| Compound | Case | Theory | Remark | Result |
|---|---|---|---|---|
| bare Mo(110) slab | reaction MoCl5 → MoCl4* + Cl* at a full inhibitor layer of benzotriazole (bound by benzotriazole → C6H5N3*; 2.0 per nm²), 1.54 nm² periodic slab model | r2SCAN+rVV10 | not checked against measurements; the inhibitors move aside, over an unknown barrier | reaction energy before product desorption, relative to the separated reactants -4.53 eV |
| the gas-phase dissociation TaCl4(OCH2CF3) → TaCl4 + OCH2CF3 | - | B2GP-PLYP-D3(BJ)//ωB97X-D3(BJ) | not checked against measurements | 0 K bond dissociation energy 4.22 eV |